Computed values

The (100) facet of monoclinic Ta3As (space group C2/c) (terminated by Ta over Ta and Ta) was studied in r2SCAN, where its outward relaxation of surface Ta atoms relative to the slab center equals -0.38 Å.

Within r²SCAN+U, the (101) facet of orthorhombic Cs2KTiF6 (space group Immm) (terminated by a half layer of K over Cs) (remark: The ionisation energy lies outside the usual range, so it may be wrong) is found to have an outward relaxation of surface K atoms relative to the slab center of -0.07 Å.

The (0001) facet of hexagonal W2N (ditungsten nitride) (space group P63/mmc) (terminated by a half layer of N over W) was studied in r2SCAN, where its outward relaxation of surface N atoms relative to the slab center equals -0.32 Å.

Within r2SCAN, the (010) facet of triclinic AgOF (space group P-1) (terminated by F over Ag) is found to have an outward relaxation of surface F atoms relative to the slab center of -0.19 Å.

The (11-22) surface of SrGeWO6 (space group P312) (ending in half a plane of O over O, half a plane of O and SrGeW) was studied in r2SCAN, where its outward relaxation of surface O atoms relative to the slab center equals 0.33 Å.

Within r2SCAN, the (010) facet of β-lanthanum disulfide (terminated by S over La) is found to have an outward relaxation of surface S atoms relative to the slab center of 0.05 Å.

The (001) surface of SiTe3 (space group Pnma) (ending in SiTe3 over SiTe3) was studied in r²SCAN+rVV10, where its outward relaxation of surface Si atoms relative to the slab center equals -0.58 Å.

The (100) facet of Heusler Co2HfGa (terminated by a half layer of Co over HfGa) was studied in r2SCAN, where its outward relaxation of surface Co atoms relative to the slab center equals -0.15 Å.

The (102) facet of tetragonal RbNdTa2O7 (space group P4/mmm) (terminated by a half layer of O over O and O) was studied in r2SCAN, where its outward relaxation of surface O atoms relative to the slab center equals -0.45 Å.

The (010) facet of β-calcium metasilicate (space group P-1) (terminated by Si over CaO) was studied in r2SCAN, where its outward relaxation of surface Si atoms relative to the slab center equals -0.46 Å.

The (110) surface of ReAl12 (space group Im-3) (ending in half a plane of Al over 2 Al and 2 Al) was studied in r2SCAN, where its outward relaxation of surface Al atoms relative to the slab center equals -0.35 Å.

Within r2SCAN, the (010) facet of orthorhombic MnTe2 (manganese ditelluride) (space group Pnnm) (terminated by Te over Mn) is found to have an outward relaxation of surface Te atoms relative to the slab center of 0.05 Å.

Within r²SCAN+rVV10, the (100) facet of monoclinic Sn3O4 (tritin tetroxide) (space group P21/c) (terminated by Sn over O, O, Sn and O) is found to have an outward relaxation of surface Sn atoms relative to the slab center of 0.01 Å.

The (010) facet of orthorhombic CaPtGe2 (space group Cmcm) (terminated by CaGe2 over 2 Pt) was studied in r2SCAN, where its outward relaxation of surface Ge atoms relative to the slab center equals -0.15 Å and its outward relaxation of surface Ca atoms relative to the slab center equals 0.00 Å.

The (110) facet of beta-Mn-type Mo3Co2N (terminated by a half layer of Mo2N2 over Mo) was studied in r2SCAN, where its outward relaxation of surface Mo atoms relative to the slab center equals -0.40 Å and its outward relaxation of surface N atoms relative to the slab center equals -0.15 Å.

Within r2SCAN, the (001) facet of monoclinic CoAl2Si2 (space group C2/m) (terminated by Si over Al) is found to have an outward relaxation of surface Si atoms relative to the slab center of 0.06 Å.

Within r2SCAN, the (10-1) facet of monoclinic SrLa2RhO6 (space group P21/c) (terminated by O over O, O and La) is found to have an outward relaxation of surface O atoms relative to the slab center of -0.32 Å.

The (001) surface of Ru2Ge3 (space group P-4c2) (ending in half a plane of Ru over 2 Ge) was studied in r2SCAN, where its outward relaxation of surface Ru atoms relative to the slab center equals -0.29 Å.

Within r2SCAN, the (110) facet of cubic BaPtGe (space group P213) (terminated by Ba over BaPtGe) is found to have an outward relaxation of surface Ba atoms relative to the slab center of -0.23 Å.

The (001) facet of triclinic SrV4O10 (space group P-1) (terminated by O over 2 O, 2 O, O and 4 V) was studied in r²SCAN+U, where its outward relaxation of surface O atoms relative to the slab center equals 0.00 Å.

The (331) surface of Li2O (space group Fm-3m) (ending in Li over O) was studied in r2SCAN, where its outward relaxation of surface Li atoms relative to the slab center equals -0.02 Å.

Within r²SCAN+U, the (0001) surface of CaMn(CO3)2 (space group R-3) (ending in half a plane of Mn over CO3) is found to have an outward relaxation of surface Mn atoms relative to the slab center of -0.63 Å.

The (100) facet of monoclinic Ge3Se4 (space group C2/m) (terminated by a half layer of Ge over 2 Se) was studied in r2SCAN, where its outward relaxation of surface Ge atoms relative to the slab center equals -0.02 Å.

Within r²SCAN+rVV10, the (10-11) facet of hexagonal LaI (lanthanum monoiodide) (space group P63/mmc) (terminated by a half layer of La over I) is found to have an outward relaxation of surface La atoms relative to the slab center of -0.23 Å.